Simulation summary

HSE06 gives Mn replacing Ru (Mn_Ru) (14-fold site) in orthorhombic Ru6GeSi5 (No. 47) (1 in every 12 substituted) a density of states within about 0.4 eV of the Fermi energy of 0.134 states/eV per atom. HSE06 predicts that monoclinic In2Ga2N3As(010) (No. 8) (6.8 Å thick) has an IP of 5.48 eV. PBEsol predicts that orthorhombic Ru3B (No. 63) has a theoretical band gap of 0.00 eV. r2SCAN+SOC gives rhombohedral InAu3Sn3 (No. 148) a density of states within about 0.4 eV of the Fermi energy of 0.409 states/eV per atom. MACE-MPA-0 (machine-learned potential) gives AcScTeO6 (P312) an elastic stiffness c44 of 52.98 GPa, a Poisson's ratio (Hill) of 0.306, a longitudinal sound speed in the polycrystalline material of 5.557 km s⁻¹, a S-wave velocity of the polycrystalline material of 2.935 km s⁻¹ and a θD from elastic constants of 395.1 K. vdW-DF-cx gives In replacing Cd (In_Cd) in monoclinic PbCdI4 (No. 12) (1 in every 6 substituted) (remark: doubtful) a theoretical maximum bandgap in the neighbourhood of the Fermi energy of 0.941 eV. mBEEF predicts that P replacing C (P_C) (site 1 of 8) in monoclinic NbSi3C4 (No. 6) (1 in every 16 substituted) (remark: doubtful: it includes the strain energy of another functional's geometry) has a substitution energy E_sub of 1.61 eV. r2SCAN gives triclinic FrSnTe3(001) (No. 2) (7.1 Å thick) a theoretical Eg^dir of 0.535 eV. TM gives Mn replacing Fe (Mn_Fe) in monoclinic Zr3FeSi3 (No. 12) (1 in every 6 substituted) (remark: doubtful: it includes the strain energy of another functional's geometry) a substitution energy E_sub of 0.24 eV. PET-OMAD-S (machine-learned potential) gives tetragonal HfPdZn4 (No. 123) an E_f of -0.29 eV/atom. PBEsol predicts that the (100) surface of Sr2Pt2Pd2P3 (I-4m2) (8.3 Å film) has a surface energy of 1.29 J/m². HSE06 gives rhombohedral Ni2Cu2Al3(11-20) (No. 160) (5.4 Å thick) a theoretical band gap of 0.00 eV. HSE06 gives S replacing O (S_O) in rhombohedral TlSbO3 (No. 148) (1 in every 18 substituted) (remark: doubtful: it relaxed to a cell whose proportions differ from the given one's by over 8%) a theoretical maximum bandgap in the neighbourhood of the Fermi energy of 3.749 eV and a theoretical ε(lowest unoccupied) − ε(highest occupied) of 3.749 eV. PBEsol gives triclinic CoPd2Ge7Sb (No. 1) a density of states within about 0.4 eV of the Fermi energy of 0.364 states/eV per atom. r2SCAN predicts that monoclinic TaSe4 (No. 15) has a density of states within about 0.4 eV of the Fermi energy of 0.254 states/eV per atom. HSE06 gives Hf2AlC MAX phase(11-20) (8.1 Å thick) a density of states within about 0.2 eV of the Fermi energy of 0.508 states/eV per atom. r2SCAN+D3(BJ) gives a 2D sheet of tetragonal Hf2NbTe2 (No. 139) (3 layers thick) (remark: doubtful) a cleaving energy of 0.59 J/m². r2SCAN predicts that Ag replacing Mn (Ag_Mn) in rhombohedral Sc2MnTiO6 (No. 146) (1 in every 4 substituted) has a length of lattice vector a of 5.260 Å, a lattice constant c of 14.14 Å, a doped-site bond distance d_avg, averaged over the 3 nearest neighbours of 2.200 Å and a lattice volume change on a per-atom basis of 0.567 %. r2SCAN+D3(BJ) predicts that tetragonal Y4HfRh5(110) (No. 123) (4.7 Å thick) has a surface energy of 1.57 J/m². r2SCAN gives a neutral Cr vacancy (V_Cr) in full-Heusler CrCo2Ge (supercell of 32 atoms) a density of states within about 0.4 eV of the Fermi energy of 0.631 states/eV per atom, a near-EF spin polarization of 52.15 %, a total spin magnetic moment of the cell of 26.36 Bohr magnetons and a largest local spin magnetic moment μ_spin of 2.111 Bohr magnetons. PET-OMat-S (machine-learned potential) predicts that neutral antisite C on the N sublattice (C_N) (next to 2 Nb and 4 Ti) in tetragonal Ti2Nb2CN3 (No. 123) (32 atoms per supercell, pure elements as reference) has a formation energy of 1.21 eV. WC predicts that Fe2NiW (P4/mmm) (remark: doubtful: it includes the strain energy of another functional's geometry) has a mixing energy relative to Fe3W and Ni3W in the Pm-3m structure of -73.55 meV atom⁻¹. HSE06 predicts that RbI2 (I4/mmm) has a length of lattice vector a of 5.116 Å, a lattice constant c of 25.07 Å, a ρ of 3.435 g/cm3, an average nearest-neighbor distance of 3.269 Å and a mean I NN distance of 3.058 Å. HSE06 gives monoclinic Be2Zn3SSe4 (No. 8) a length of lattice vector a of 12.73 Å, a cell parameter along the b axis of 3.816 Å, a lattice constant c of 9.379 Å, a ρ of 4.699 g/cm3, an average nearest-neighbor distance of 2.268 Å and an angle β between the conventional lattice vectors a and c of 119.3 degrees.